Calculated properties

Q: What does PET-OMat-S (machine-learned potential) give for KYNa<sub>2</sub>I<sub>5</sub>Br (space group P1, no. 1) (using the Na<sub>2</sub>YAgI<sub>5</sub>Br cell parameters)?
A: The lowest Γ-point phonon frequency excluding acoustic modes (imaginary reported as negative) is 33.12 cm⁻¹.

Q: What does evGW@r2SCAN give for BiYO<sub>2</sub>I<sub>2</sub> (space group P4mm, no. 99) ((001) in-plane biaxial strain of +2%)?
A: The calculated electronic band gap is 3.4 eV.

Task: estimate the QSGW result for TaRhPb intermetallic (space group F-43m, no. 216).
Answer: calculated electronic band gap 1.5 eV

Q: What does LAK give for Li2BaBiP (space group I4mm) (remark: doubtful: so small a gap may close between the k-points)?
A: The calculated electronic band gap is 0.1 eV.

Q: What does r2SCAN+rVV10 give for ordered PbSi<sub>0.5</sub>Ge<sub>1.5</sub> (space group P3m1, no. 156)?
A: The average DOS within approximately ±0.4 eV of the Fermi level is 0.133 states/eV per atom.

Q: What does HSE give for CsKLi<sub>2</sub>O<sub>2</sub> (cesium potassium lithium oxide) (space group Cm, no. 8)?
A: The lowest Γ-point phonon frequency excluding acoustic modes (imaginary reported as negative) is 44.90 cm⁻¹.

Q: What does r²SCAN give for AlGaNSb (space group Cc, no. 9)?
A: The atomic volume is 18 Å^3/atom.

Task: estimate the GFN1-xTB (tight binding) result for zinc-blende Si<sub>0.5</sub>Ge<sub>0.5</sub> (space group F-43m, no. 216) ((111) in-plane biaxial strain of +0.5%).
Answer: strain-induced change in total energy 0.533 meV per atom and mean in-plane stress (negative in compression) 0.765 GPa

Task: estimate the r²SCAN result for Al<sub>3</sub>Cu<sub>2</sub>Ni intermetallic (space group Imma, no. 74).
Answer: average DOS within approximately ±0.4 eV of the Fermi level 0.281 states/eV per atom, G<sub>VRH</sub> 73.00 GPa, isotropic Young's modulus in the Voigt–Reuss–Hill (VRH) scheme 183.4 GPa, highest Gamma-point phonon wavenumber of the calculated cell 372.4 cm⁻¹, formation energy referenced to the P6/mmm phases of AlCu and AlNi -14.92 meV per atom and Voigt-Reuss-Hill Poisson ratio ν<sub>VRH</sub> 0.256

Task: estimate the SCAN+rVV10 result for InRh<sub>2</sub>NiC (indium rhodium nickel carbide) (space group P4/mmm, no. 123).
Answer: atomic volume 13 Å^3/atom

Q: What does GGA-PBEsol give for Na<sub>2</sub>AsH (space group I4mm, no. 107) (remark: doubtful; without LO-TO splitting)?
A: The highest phonon wavenumber at q = 0 (without LO–TO splitting) is 1955 cm⁻¹.

Q: What does r2SCAN-L give for YPd<sub>2</sub>AlGa<sub>2</sub> intermetallic (space group P-3m1, no. 164)?
A: The formation energy from the elements is -0.7 eV per atom.

In the lab, AuCl (orthorhombic) shows a density of 7.6 g/cm³ (298 K).
Q: What does rVV10 give for AuCl (gold chloride) (space group Cmme, no. 67)?
A: The volumetric mass density is 7.666 g/cm3, the mean nearest-neighbor separation is 2.361 angstrom, the unit-cell parameter a is 6.062 angstrom, the unit-cell edge length b is 7.171 angstrom, the length of lattice vector c is 4.633 angstrom and the ⟨d⟩ from the Cl site to its 2 NNs is 2.361 angstrom.

Q: What does PBEsol on HSE06 bands with spin–orbit coupling give for Te<sub>2</sub>Se (space group R3m, no. 160) ((0001) in-plane biaxial strain of -2%)?
A: The electron mobility (directional average, 300 K) is 565.2 cm² V⁻¹ s⁻¹, the directionally averaged electron mobility in the plane of the applied strain at T = 300 K is 668.1 cm² V⁻¹ s⁻¹, the electron mobility perpendicular to the strained plane at 300 K is 359.4 cm² V⁻¹ s⁻¹, the orientation-averaged mobility of holes at 300 K is 40.28 cm² V⁻¹ s⁻¹, the average μ<sub>h</sub> in the strain plane at 300 K is 42.96 cm² V⁻¹ s⁻¹ and the μ<sub>p</sub> normal to the strained plane at 300 K is 34.94 cm² V⁻¹ s⁻¹.

Q: What does r²SCAN give for PtTe<sub>2</sub> (platinum telluride) (space group P-3m1, no. 164) (under uniaxial strain of -1% in the [11-20] direction) (remark: without LO-TO splitting)?
A: The highest phonon wavenumber at q = 0 (without LO–TO splitting) is 170 cm⁻¹.

Task: estimate the MACE-MPA-0 (machine-learned potential) result for BaGd<sub>2</sub>O<sub>3</sub> (barium gadolinium oxide) (space group P-3m1, no. 164) (remark: not the ground state).
Answer: lowest Γ-point phonon frequency excluding acoustic modes (imaginary reported as negative) 63.46 cm⁻¹

Task: estimate the HSE result for ZrZn<sub>2</sub>Ga intermetallic (space group Fm-3m, no. 225).
Answer: lowest Γ-point phonon frequency excluding acoustic modes (imaginary reported as negative) 119.1 cm⁻¹

When unstrained NbB (B_f, Cmcm) is measured, the band gap is 0 eV (a metal, no gap).
Q: What does DFT-LDA give for CrB-type NbB ((001) in-plane biaxial strain of +1.6%)?
A: The calculated electronic band gap is 0.0 eV.

Task: estimate the AM05 result for Sc<sub>2</sub>NiAl intermetallic (space group P4/mmm, no. 123) (using the Sc<sub>2</sub>NiIn cell parameters).
Answer: average DOS within approximately ±0.2 eV of the Fermi level 0.671 states/eV per atom

Task: estimate the GGA-PBEsol result for AgSrSeCl (space group P4/nmm, no. 129).
Answer: atomic volume 23 Å^3/atom

Task: estimate the GGA-PBEsol result for CaPdAg4 (space group F-43m) (+0.5% biaxial strain in the (111) plane).
Answer: lowest Γ-point phonon frequency excluding acoustic modes (imaginary reported as negative) 35.73 cm⁻¹

Q: What does Stillinger-Weber (force field) give for Zn<sub>3</sub>HgSeTe<sub>3</sub> (space group Pmm2, no. 25) (remark: without LO-TO splitting)?
A: The highest phonon wavenumber at q = 0 (without LO–TO splitting) is 305 cm⁻¹.

Q: What does r2SCAN+D4 give for MgLa4Cu (space group P4/mmm)?
A: The atomic volume is 30 Å^3/atom.

Task: estimate the HSE result for Mg<sub>2</sub>RuIn<sub>3</sub> intermetallic (space group R-3m, no. 166).
Answer: atomic volume 21 Å^3/atom

Task: estimate the PET-MAD-S 1.6 (machine-learned potential) result for NbTaGe<sub>2</sub>Si<sub>2</sub> (space group Amm2, no. 38).
Answer: bulk modulus 148 GPa

Q: What does PET-MAD-S 1.6 (machine-learned potential) give for Be<sub>2</sub>Zn<sub>3</sub>S<sub>5</sub> (beryllium zinc sulfide) (space group R3m, no. 160)?
A: The G<sub>VRH</sub> is 42.77 GPa, the isotropic Young's modulus in the Voigt–Reuss–Hill (VRH) scheme is 109.3 GPa, the stiffness matrix element C11 is 137.9 GPa, the stiffness matrix element C12 is 57.55 GPa, the stiffness matrix element C13 is 43.40 GPa and the stiffness matrix element C33 is 177.4 GPa.

Q: What does optB88-vdW give for ZrVNbN<sub>3</sub> (zirconium vanadium niobium nitride) (space group P3m1, no. 156)?
A: The average DOS within approximately ±0.2 eV of the Fermi level is 0.626 states/eV per atom.

Q: What does r²SCAN give for Mg4S2SeTe (space group Amm2)?
A: The formation energy from the elements is -1.4 eV per atom.

Q: What does r²SCAN give for Cs2MoCl4Br2 (space group I4/mmm)?
A: The atomic volume is 33 Å^3/atom.

Task: estimate the HSE result for Fe<sub>2</sub>Mn<sub>2</sub>ZrHfP<sub>4</sub> (space group C222, no. 21).
Answer: longitudinal wave velocity of the polycrystalline aggregate 7.259 km/s, transverse acoustic velocity v<sub>T</sub> in polycrystalline form 4.213 km/s and θ<sub>D</sub> from the mean sound velocity 598.9 K

Task: estimate the GGA-PBEsol result for Ru<sub>2</sub>Ni<sub>2</sub>SrBaGe<sub>4</sub> (space group C222, no. 21) (using the BaCaNi<sub>2</sub>Ru<sub>2</sub>Ge<sub>4</sub> cell parameters).
Answer: average DOS within approximately ±0.2 eV of the Fermi level 0.442 states/eV per atom

Q: What does r²SCAN give for HfPdAgIn (space group F-43m)?
A: The unit-cell parameter a is 6.625 angstrom, the volumetric mass density is 11.59 g/cm3 and the mean nearest-neighbor separation is 2.869 angstrom.